When HN(CH3)2 adsorbed on Al-terminated D023-ZrAl3(110) is calculated with optB88-vdW//rev-vdW-DF2 (remark: the same calculation in rev-vdW-DF2 missed its lab check), the E_ads (negative if bound) is -1.27 eV and the ΔE_form with CH4, NH3 and H2 gases as the energy reference is 0.61 eV. When an O atom (bonded to 2 Ga and 1 Zn; 2.56 Å from the defect) at an O vacancy holding two H (charge 0; as two H on metals; the missing O was bonded to 2 In, 1 Ga and 1 Zn; nearest metals In at 2.0 Å, Ga at 2.3 Å, Zn at 2.6 Å, In at 2.6 Å and Zn at 3.5 Å) in low-density amorphous structure of InGaZnO4 at 4.75 grams per cubic centimetre is calculated with DFT (r2SCAN) (remark: not checked against measurements; a learned potential made the glass; includes a lasting rearrangement of the glass; with the core hole its sign may differ), the initial-state ΔBE(O 1s) vs. the O mean in the defect-free film is 0.26 eV and the initial-state O 1s core-level binding energy shift relative to the same atom in the defect-free structure is 0.14 eV. We ran DD-RSH-CAM on Pt on the Cd site in hexagonal cadmium sulfide (remark: spin-orbit coupling matters here, and is left out; less sure for a partly filled d or f shell) and found that its trap level Et − Ev (0/+) is 1.06 eV, its trap depth Ec − Et (0/+) is 1.75 eV, its trap level Et − Ev (-/0) is 2.19 eV and its trap depth Ec − Et (-/0) is 0.62 eV. When a surface Mg atom (bonded to 5 O, and to O of the adsorbate; 0.1 Å above the adsorbate-free surface's top heavy atom; one of 4 alike) beside intact adsorbed Ti(OiPr)4 on clean MgO(100) slab (adsorbed at a surface density of 0.57 × 10¹⁴ per cm²) is calculated with HSE06 ΔSCF on r²SCAN+rVV10 geometries (remark: its lab check passed, but had no case like this; its calibration, in a metal, may not carry over), the Mg 2p3/2 BE (vs. E_vac of the adsorbate-free surface, one-point calibration to experiment) is 53.81 eV. When Pd_6 on F-terminated TiN(111), F filling every site of the next N layer (lowest-energy structure found, unreacted with the surface) is calculated with DFT (PBEsol) (remark: the same calculation in r2SCAN+rVV10 missed its lab check; rests on an intact structure that is metastable against reacting with the surface; the program warned about an electronic state; an idealized termination), the binding energy per atom relative to isolated adatoms (positive = bound) is 1.33 eV, the E_detach (one atom to an isolated adatom) is 2.31 eV, the excess energy per atom relative to the bulk metal is 2.13 eV, the Eb/n relative to isolated gas-phase atoms (positive = bound) is 2.32 eV and the splitting energy into 4-atom + 2-atom adsorbed clusters is 4.22 eV. We ran HSE06-D3(BJ)//r²SCAN+rVV10 with a ωB97M-V cluster correction on the etch step (*C)3Si• + IF5(g) → (*C)3SiF + IF4(g) (the dangling bond taking F from IF5) on 4H-SiC(0001), with one H on each top Si atom (0.98 nm² cell) (remark: not checked against measurements; on the hexagonally stacked one of this polytype's two terraces) and found that its E_ads of the reactant (negative if bound) is -0.17 eV, its ΔE_rxn with reactants and products at infinite separation is -2.77 eV, its adsorbed product complex energy with respect to the isolated reactants is -3.17 eV and its desorption energy E_des of the volatile product is 0.39 eV. When the recoil ejection of SiHBr2 from the surface of pristine Si(100) in the p(2×2) buckled-dimer reconstruction after an uptake of 6.8 HBr nm⁻² (3.642 eV center-of-mass recoil of SiHBr2 along the outward normal, with its Si atom 1.29 Å below the highest atom and 1 Si-Si bond to the substrate, cell area 1.18 nm², T = 0 K, one trajectory) is calculated with r²SCAN molecular dynamics, the maximum atomic displacement in the slab as the SiHBr2 clears the surface is 0.58 Å. We ran HSE06 on r²SCAN+rVV10 geometries on polar orthorhombic (Pca21) HfO2 with Y on 12.5% of the cation sites and W on 6.25% of the cation sites (stress-free, one quasi-random Hf26Y4W2O64 cell, lowest unconstrained path found for polarization reversal in 32 formula units) (remark: not checked against measurements; the saddle is unconfirmed; its saddle is one of uniform reversal) and found that its energy barrier for polarization reversal is 16.6 meV per formula unit. When Y on the Zr site in HZO in No. 7 (total magnetic moment 1 μB for q = 0 and 0 μB for q = -1) is calculated with HISS (remark: the same atoms are lower as another defect; the host also self-traps holes; such values missed their lab check), the vertical valence-band-to-defect transition energy, initial charge 0 is 2.51 eV. When a Cl atom (bonded to Si of the surface) of reacted ClF3 (split into Cl (on Si) and 3 × F (on Si)) on Si0.5Ge0.5(100)-(2×1), with one Cl on each dimer atom (coverage 0.82 per nm²) is calculated with r²SCAN+rVV10 (remark: one random arrangement of the alloy; other products may be lower), the adsorbate–surface Cl–Si bond length is 2.02 Å and the z coordinate relative to the highest non-hydrogen atom of the slab without adsorbate is 0.6 Å. When an O atom (bonded to 1 Ga and 3 Zn; 2.59 Å from the defect) at an O vacancy holding one H (charge -1; as H on metal; the missing O was bonded to 1 In, 1 Ga and 2 Zn; nearest metals Zn at 1.9 Å, Zn at 2.0 Å, Ga at 2.0 Å, In at 2.2 Å and Zn at 2.8 Å) in amorphous In-Ga-Zn oxide (In:Ga:Zn = 1:3:6) is calculated with DFT (r2SCAN) (remark: such values missed their lab check; a learned potential made the glass; it may ionize in a larger cell; metals trap two of the electrons, and in HSE06 such forms are almost never as stable as charge +1), the ¹⁷O quadrupole coupling constant (C_Q) is -1.88 MHz and the η (EFG) is 0.85. When an O atom (bonded to 1 In, 1 Ga and 2 Zn at 1.88 to 2.11 Å) in amorphous In-Ga-Zn oxide (In:Ga:Zn = 2:3:1) (defect-free, quenched sample 7) is calculated with LAK on r²SCAN geometries (remark: such values missed their lab check; a learned potential made the glass), the ¹⁷O quadrupole coupling constant (C_Q) is -1.32 MHz. When a surface Cu atom (bonded to H and 2 O; 0.6 Å below the adsorbate-free surface's top heavy atom) beside reacted SiH4 (split into SiH3 (on Cu and O) and H (on Cu)) on bare Cu2O(111) (coverage 0.81 per nm²) is calculated with r²SCAN+rVV10 (remark: another termination may be more stable; the surface is metastable, as it has a lower form; includes a rearrangement of the slab; other products may be lower), the Cu–H bond length is 1.67 Å, the shortest Cu–O bond length is 1.94 Å and the largest bond length d(Cu–O) is 2.01 Å. When the ligand transfer F* + PCl3 → Cl* + PFCl2, which hands Cl to a top Li atom (originally bonded to 5 F) on LiF(100) surface (surface area of 1.18 nm² per cell) is calculated with rev-vdW-DF2//r²SCAN+rVV10 (remark: not checked against measurements), the reactant adsorption energy before reaction (negative means binding) is -0.33 eV and the reaction energy with the surface in its lowest-energy configuration found, separated reactants to separated products is 0.12 eV. We ran one-shot HSE06 on r²SCAN+rVV10 orbitals and geometries on a freestanding ZrO2 membrane with (101) faces and 6 cation layers, derived from the tetragonal P42/nmc polymorph (Miller indices based on a 3.6 × 3.6 × 5.2 Å unit cell, unpassivated, 2 Sc_Zr + 1 V_O per 45 Å² cell, Sc in the surface cation layer) (remark: the same calculation in r2SCAN+rVV10 missed its lab check; the doped film is only metastable with the dopants in the middle; includes a rearrangement of a face with the dopants in the middle) and found that its segregation energy relative to the film midplane, with E_seg < 0 meaning segregation is favourable is -0.479 eV per Sc. When the band of the symmetric C-H stretch of CH3 bonded to Si (3 modes per cell) at the reacting site before the step Cl* + SiMe3* → SiMe3Cl (earlier: SiMe3Cl dissociates at its bond to Cl) on clean Ir(111) surface (in-plane cell area of 1.0 nm²) is calculated with rev-vdW-DF2 (remark: such values missed their lab check in r2SCAN+rVV10), the intensity-weighted harmonic frequency ΣI_iω_i/ΣI_i is 2897 cm-1.